Computed values

| Formula | Case | Functional | Remark | Result |
|---|---|---|---|---|
| a-SiO2 (1.4 free OH nm⁻²) | etch step (*O)Si(OH)3 + H2O(g) → *OH + Si(OH)4(g) (H2O breaking the last Si-O back bond, with a neighbouring group of the surface as the proton's relay; once the site has reacted with 2 H2O), Si center with Si-O distances of 1.62, 1.63, 1.63 and 1.64 Å before reaction, 1.64 Å bond cleaved, 1.45 nm² simulation cell | r2SCAN+rVV10 | one patch of a glass that a learned potential made; one site of one small amorphous model; the surface is metastable, as it has a lower form | length of the new O-H bond in the product (shorter of two) 0.96 Å; length of the new O-H bond in the product (longer of two) 0.97 Å |
| hydroxylated monoclinic HfO2(-111), with 2.3 terminal OH and 2.3 bridging OH per nm², after adding 3.1 HF per nm² | one impact of a neutral 25 eV Ar atom, incident along the normal, aimed at a point 0.1 Å from the highest Hf atom, on a line that passes 0.69 Å from F 0.3 Å above the top and 0.10 Å from Hf 1.6 Å below the top, slab at 0 K, at the moment of the greatest force on the projectile | r2SCAN molecular dynamics | one trajectory, not a mean | force on the projectile 24.5 eV/Å; distance from the projectile to the nearest F atom 1.61 Å; depth of the projectile (below the host's highest atom, negative above it) -1.51 Å |
| amorphous InZnO_x (In/Zn = 1/2) | Zn atom (with a share of the trapped electrons; neighbours O at 1.98, 2.00 and 2.01 Å; nearest metal In at 2.58 Å; 1.82 Å from the defect) at an O vacancy (charge 0; the missing O was bonded to 2 In and 2 Zn; nearest metals In at 1.8 Å, Zn at 1.8 Å, Zn at 2.5 Å, In at 2.7 Å and Zn at 3.1 Å) | LAK ΔSCF on r2SCAN geometries | not checked against measurements; a learned potential made the glass | core-level Zn 2p binding-energy shift (relative to its element's mean in the defect-free film) 0.05 eV |
| (001)-oriented polar orthorhombic Hf0.5Zr0.5O2 (space group Pca2_1) between short-circuited titanium-terminated TiN(111) electrodes | 8 cation planes thick, ordered alloy, rock-salt TiN strained to fit the film, abrupt single-domain model, polarization counted from cubic fluorite, with 1 O removed for each outermost cation at its top interface, polarized away from the top interface | RPBE on r2SCAN+rVV10 geometries | not checked against measurements; the film became distorted at an interface | out-of-plane electric field in the film (negative if it opposes the polarization) -3.6 MV/cm |
| amorphous GaZnO_x (Ga/Zn = 1/2) | O atom (neighbours Zn at 1.95 Å (which has 4 O), Zn at 2.00 Å (4 O), Ga at 2.04 Å (4 O), Zn at 2.05 Å (4 O); 2.57 Å from the defect) at interstitial H (charge -1; as H on metal; nearest metals Ga at 1.7 Å, Zn at 1.7 Å, Ga at 2.6 Å, Zn at 2.9 Å and Zn at 3.3 Å) | HSE06 ΔSCF on r2SCAN geometries | not checked against measurements; a learned potential made the glass; usually not the lowest form at this charge; without the cell's charged background, about 0.2 eV higher per unit of positive charge | core-level O 1s binding-energy shift (relative to its element's mean in the defect-free film) -0.02 eV |
| adjacent substitutional hafnium (on the molybdenum site) and oxygen (on the sulfur site) in free-standing monolayer 2H-MoS2 | - | dielectric-dependent range-separated hybrid r2SCAN | such values missed their lab check | transition level above valence band (-1/-2) 2.24 eV; transition level below conduction band (-1/-2) 0.51 eV; transition level relative to the vacuum level (-1/-2) -4.42 eV |
| a single Co adatom at a B step (with a triangular microfacet) of Zr(0001) | - | transition-state theory on PBEsol | the same calculation in r2SCAN+rVV10 missed its lab check on barriers; a lower route may have been missed; functionals disagree on its spin | rate per path of hopping on the terrace (25 °C) 2e+07 s⁻¹; rate per path of hopping on the terrace (100 °C) 2.3e+08 s⁻¹; rate per path of hopping on the terrace (250 °C) 4e+09 s⁻¹; rate per path of hopping on the terrace (400 °C) 1.9e+10 s⁻¹ |
| cubic In2O3 | Mg_In center, 6-fold O-coordinated In site, mean distance 2.19 Å, total magnetic moment 2 μB for q = +1 and 1 μB for q = 0 | r²SCAN | the same atoms are lower as another defect; one charge would lose its carrier to a band; the host also self-traps holes; from an extrapolated curve; such barriers missed their lab check, and real ones can be far lower | classical capture barrier from the configuration-coordinate curves (hole capture at charge 0) 0.10 eV; Marcus capture barrier (hole capture at charge 0) 0.10 eV |
| (110)-oriented tungsten with 7.1 × 10¹⁴ oxygen atoms/cm² added to its bare surface | recoil ejection of W from the surface, W launched straight out along the surface normal, E_recoil = 14.09 eV, 10×W-W + 2×W-O bonds, 1.15 Å under the highest atom, A = 0.85 nm², T = 0 K, one run | r2SCAN molecular dynamics | - | gain in potential energy (at 14.88 fs) 1.68 eV; gain in potential energy (at 28.01 fs) 3.21 eV; gain in potential energy (at 45.08 fs) 5.11 eV; gain in potential energy (at 63.06 fs) 5.77 eV; gain in potential energy (at 81.06 fs) 7.72 eV; gain in potential energy (at 105.05 fs) 10.00 eV |
| one bromine atom introduced into the amorphous Ta36Si14N50 structure | in one cell, at the highest saddle of the easiest endless path, with nearby atoms Si 2.23, Si 2.27, Ta 2.72, Ta 2.88, Ta 3.35, Ta 3.38, Ta 3.40 Å away, without zero-point energy | PBEsol on rescaled r2SCAN geometries | not checked against measurements; one hop may have a higher saddle; an unconverged hop may be higher; for H in metallic glasses such barriers are mostly above the measured ones; a learned potential made the glass | activation energy of permeation (per atom, from Br2 gas) 2.97 eV |
| the reaction Ti(C6H6)2(g) + 2/3 Si3H8(g) → TiSi2(s) + C6H6(g) + 3 C2H2(g) + 8/3 H2(g) | - | ωB97M-V with measured sublimation enthalpies and rev-vdW-DF2's formation energy of the solid | this method missed its lab check | reaction enthalpy at 298 K 3.49 eV |
| reaction Ru(cymene)(chd)* → Ru(cymene)* + chd* on Ru(10-11) | chd: 1,3-cyclohexadiene, cymene: p-cymene | r2SCAN+rVV10//rev-vdW-DF2 | the same calculation in rev-vdW-DF2 missed its lab check; the path may rise further; only an estimate, as no saddle converged | activation barrier from the adsorbed reactant 1.32 eV; energy of the transition state relative to the gas-phase reactant -1.18 eV |